Simulation summary

crystal & symmetry & functional & remark & result \\
\hline
Ba2Au3Sb & Fmmm & r2SCAN meta-GGA & - & first-neighbor distance r(Au–Au) 2.78 Å; minimum gold–antimony bond distance d_min 2.78 Å; minimum barium–gold bond distance d_min 3.49 Å \\
C13H5F5O2 & P2_1, no. 4 & r2SCAN+rVV10 & - & formation enthalpy -0.46 eV per atom \\
Ca2AgRh3O8 & R3m & r2SCAN meta-GGA & - & average electron effective mass 10.00 mₑ \\
H4MgYb & Cmc2_1, no. 36 & r2SCAN meta-GGA & - & electric field gradient V_zz at Mg 0.70 ×10²¹ V/m²; asymmetry parameter of the electric field gradient at Mg 0.29; unsigned quadrupole coupling constant (QCC) of Mg 3.36 MHz; highest ν_NQR(Mg) 0.991 MHz \\
C5H8NO8PSr2 & P-1, no. 2 & r2SCAN+rVV10 & - & electron occupation of the 2p subshell per carbon atom 2.5; occupied C 2p band center relative to the valence band maximum -5.43 eV; electron occupation of the 3p subshell per phosphorus atom 1.2; occupied P 3p band center relative to the valence band maximum -5.13 eV; electron occupation of the 2p subshell per oxygen atom 4.9; occupied O 2p band center relative to the valence band maximum -3.09 eV \\
CuGdRu & Imma, no. 74 & r2SCAN meta-GGA & - & R at λ = 450 nm 56 %; R at λ = 550 nm 58 %; R at λ = 633 nm 60 %; R at λ = 650 nm 60 % \\
AsO3Y & P2_1/m, no. 11 & r2SCAN meta-GGA & elastically unstable & elastic modulus c11 203 GPa; elastic modulus c12 46.0 GPa; elastic modulus c13 89.3 GPa; elastic modulus c22 198 GPa; elastic modulus c23 64.8 GPa; elastic modulus c33 225 GPa \\
ScZn3 & Fm-3m, no. 225 & r2SCAN meta-GGA & - & Sc 3d projected DOS at the Fermi level (states/eV per Sc atom) 0.65; Zn 3d projected DOS at the Fermi level (states/eV per Zn atom) 0.008 \\
C16H13ClFN3O2S & P-1, no. 2 & r2SCAN+rVV10 & - & cell volume per atom 10.3 Å³ per atom \\
Sr3In3Al2 & Cmcm & r2SCAN meta-GGA & - & electron occupation of the 5s subshell per indium atom 1.3; occupied In 5s band center relative to the Fermi level -5.54 eV; electron occupation of the 5p subshell per indium atom 2.7; occupied In 5p band center relative to the Fermi level -1.91 eV; electron occupation of the 3p subshell per aluminum atom 2.5; occupied Al 3p band center relative to the Fermi level -2.34 eV \\
AlCu5 & P-62m, no. 189 & r2SCAN meta-GGA & - & electric field gradient V_zz at Al 0.13 ×10²¹ V/m²; asymmetry parameter of the electric field gradient at Al 0.00; unsigned quadrupole coupling constant (QCC) of Al 0.449 MHz; highest ν_NQR(Al) 0.135 MHz \\
As2FeLiRb2 & Ibam, no. 72 & r2SCAN+rVV10 & - & average partial charge on rubidium by Bader partitioning 0.71 e; average partial charge on lithium by Bader partitioning 0.86 e; average partial charge on iron by Bader partitioning 0.67 e; average partial charge on arsenic by Bader partitioning -1.48 e \\
G-phase Ge7Ni16Zr6 & - & r2SCAN meta-GGA & - & Zr 4d projected DOS at the Fermi level (states/eV per Zr atom) 0.65; Ni 3d projected DOS at the Fermi level (states/eV per Ni atom) 0.57; Ge 4s projected DOS at the Fermi level (states/eV per Ge atom) 0.029; Ge 4p projected DOS at the Fermi level (states/eV per Ge atom) 0.29 \\
Ag3AuSc2 & P4mm, no. 99 & r2SCAN meta-GGA & - & minimum scandium–gold bond distance d_min 2.85 Å; minimum scandium–silver bond distance d_min 2.88 Å; first-neighbor distance r(Ag–Ag) 2.89 Å \\
F3OW & P2_12_12_1, no. 19 & r2SCAN+U & - & electron density-of-states effective mass 7.0 mₑ; conduction-band effective DOS at 300 K 4.6e+20 per cm³; energy separation to the next conduction band of the same spin 0.61 eV; hole effective mass 21 mₑ; density of states effective mass of holes 13 mₑ; hole effective density of states (Nv) at 300 K 1.1e+21 per cm³ \\
Fe2C2N3H3F5 & C2/c, no. 15 & r2SCAN meta-GGA & - & elastic modulus c44 33.6 GPa; elastic modulus c55 26.3 GPa; elastic modulus c66 34.6 GPa; elastic modulus c15 6.8 GPa; elastic modulus c25 -0.1 GPa; elastic modulus c35 -0.9 GPa \\
FeGaO4Zn & Imma, no. 74 & r2SCAN+U & - & energy separation to the next valence band of the same spin 0.12 eV \\
Ge3Ru2 & Pbcn, no. 60 & r2SCAN meta-GGA & - & mean Bader atomic volume of ruthenium 16.3 Å³; mean Bader atomic volume of germanium 14.4 Å³ \\
In2Ni9Sb & P4/mmm, no. 123 & r2SCAN meta-GGA & - & DOS at the Fermi level (SOC included) 0.57 per eV per atom \\
Rb2LaAcSe4 & P2/m & r2SCAN+rVV10 & - & cell volume per atom 34.8 Å³ per atom \\
NbPtSe5 & Cmcm, no. 63 & r2SCAN+rVV10 & - & minimum platinum–selenium bond distance d_min 2.49 Å; minimum niobium–selenium bond distance d_min 2.62 Å \\
K2SeTe & Pnma, no. 62 & r2SCAN+rVV10 & - & formation enthalpy -1.08 eV per atom \\
AgGaInZr & Pmmm, no. 47 & r2SCAN meta-GGA & - & formation enthalpy -0.35 eV per atom \\
La2PtRh2Si3 & Amm2, no. 38 & r2SCAN meta-GGA & - & K_0 136 GPa \\
SrIrCu2 & R-3m & r2SCAN meta-GGA & - & wavelength of the reflectance dip 650 nm; reflectance at the dip minimum 47 % \\
La2PtAg & P21/m & r2SCAN meta-GGA & - & Drude plasma frequency 3.85 eV; rms band velocity at the Fermi level 4.21 ×10⁵ m/s; λ × ρ_0 15.0 ×10⁻¹⁶ Ω m²; ħω_p,min 3.38 eV; maximum plasma frequency 4.36 eV; ρλ product along the best axis 12.4 ×10⁻¹⁶ Ω m² \\
Al2Sc5Te2 & Cmce, no. 64 & r2SCAN meta-GGA & - & total spin magnetic moment with spin-orbit coupling 1.97 μB per formula unit \\
In2La3Mg & P4/mmm, no. 123 & r2SCAN meta-GGA & - & minimum lanthanum–indium bond distance d_min 3.39 Å; minimum lanthanum–magnesium bond distance d_min 3.46 Å \\
GaRhRuSc & Pmmm, no. 47 & r2SCAN meta-GGA & - & ε_1 at 633 nm 9.6; imaginary permittivity ε″ at 633 nm 17 \\
Fe2Ni5Pt2 & C2/m, no. 12 & r2SCAN meta-GGA & - & saturation magnetic polarisation J_s 1.13 T; Fermi-level spin polarization -61 % \\
C2F3LiN4Pr2 & C2/c, no. 15 & r2SCAN meta-GGA & - & effective hole mass m_h along the reciprocal axis a* 2.9 mₑ; b-axis hole effective mass 7.6 mₑ; hole effective mass along [001] 12 mₑ \\
NNi2W3 & P4_132, no. 213 & r2SCAN meta-GGA & - & interband part of Im ε(ω) at a photon energy of 3 eV 22; interband part of Im ε(ω) at a photon energy of 5 eV 11 \\